DFT results

formula & space group & functional & ratio of absorption cross-section to particle volume for a small sphere suspended in water at wavelengths of 400 to 700 nm [μm²/μm³] & ratio of absorption cross-section to particle volume for a small sphere suspended in water at wavelengths of 700 to 1350 nm [μm²/μm³] \\
\hline
SrRuN3 & P2/m & DFT (r2SCAN) & 15 & 9.3 \\
cubic Ba$_3$Bi$_4$O$_{12}$ & Im-3m & DFT (r2SCAN) & 9.9 & 32 \\